CePbRa2O6 [R-3] / r²SCAN / heat of formation -2.6 eV/atom